crystal  symmetry  case  lab value  theory  work function [eV]
V3B2  #127  (100) surface, film 8.6 angstroms in thickness  -  DFT (LDA)  4.47
Re3Ni  -  (0001) film, about 9 Å thick, with Pd for the outermost Ni  -  DFT-PBE  5.30
NiSi  #59  (010) surface, film 6.5 angstroms in thickness  NiSi (Pnma): work function = 4.82 eV  DFT-PBEsol  4.87
BiRuO3  #161  (11-20) surface, film 5.8 angstroms in thickness  -  RPBE  4.18